First-principles data

| Crystal | Symmetry | System | Method | Calculated band gap [eV] |
|---|---|---|---|---|
| Zr0.5Hf0.5O2 | P21/c | random alloy | HSE06 | 5.3 |
| Zn₃O(SO₄)₂ | Cmcm | - | r2SCAN | 4.2 |
| Ba2CrNbO6 | P63/mmc | - | r²SCAN+U | 2.1 |
| PbₓSn₁₋ₓTe (x = 0.486) | Fm-3m | substitutionally disordered alloy | HSE06 | 0.6 |
| AmBr2F | Cm | - | r²SCAN+rVV10 | 0.5 |
| Hf0.9Ti0.1S3 | P21/m | random alloy | HSE06 | 1.9 |
| In₂.₁₆₇Sc₃.₈₃₃WO₁₂ | R-3 | substitutionally disordered alloy | HSE06 | 4.6 |
| Ca0.65Sr0.35MoO4 | I41/a | random alloy | HSE06 | 5.0 |
| GaAs₁₋ₓNₓ (x = 0.036) | F-43m | substitutionally disordered alloy | HSE06 | 1.1 |
| VFeO₃ | R-3c | substitutionally disordered alloy | HSE06 | 2.0 |
| GaN₁₋ₓSbₓ (x = 0.022) | F-43m | substitutionally disordered alloy | HSE06 | 2.1 |
| (GdₓLa₁₋ₓ)₂CuO₄ (x = 0.75) | I4/mmm | substitutionally disordered alloy | HSE06 | 2.5 |
| Ca₂Ga₂O₅ | Ima2 | - | r2SCAN | 3.0 |
| Ca₃Zn₄In₂ | C2/m | - | r2SCAN | 0.0 |
| SrAl₂Br₈ | P2/c | - | r²SCAN+rVV10 | 4.6 |
| BiSbTe₃ | R-3m | substitutionally disordered alloy | HSE06 | 0.6 |